According to HSE06, substitutional vanadium on the Ge site in quartz-type GeO2 (chemical potentials referenced to the elemental phases) (remark: a hybrid suits this metal reservoir poorly; not checked against measurements) has a formation energy with Fermi level in mid gap of -2.73 eV, a most stable charge with Fermi level in mid gap of 1 e, a formation energy with Fermi level at valence band top (charge +1) of -5.53 eV, a formation energy with Fermi level at valence band top (charge 0) of -2.23 eV and a formation energy with Fermi level at valence band top (charge -1) of 2.64 eV.
At the binary-encounter-Bethe (BEB) theory on Hartree-Fock orbitals with an ωB97M-V threshold level, gaseous GeCl3(dmae) (name: trichloro(2-dimethylaminoethoxy)germane) (remark: this method missed its lab check) shows a peak total electron-impact ionization cross section of 24.8 Å².
At the r2SCAN level, substitutional Mg on the Nb site in amorphous Ni60Nb40 (unweighted average over sites) (remark: not checked against measurements; a learned potential made the glass; only 2 sites gave a value) shows a substitution energy (against bulk Mg and bulk Nb) of 0.40 eV.
According to r2SCAN on r2SCAN+rVV10 geometries, reacted GaMe3 (split into C2H6ClGa (with Cl from the slab, with no bond to the surface) and CH3 (on Si)) on (101)-oriented α-cristobalite SiO2 with 4.9 × 10¹⁴ surface Cl atoms/cm² (adsorbate coverage of 0.61 per nm²) (remark: other products may be lower) has a shift of the vacuum level by the adsorbate (relative to the adsorbate-free surface) of -0.33 eV.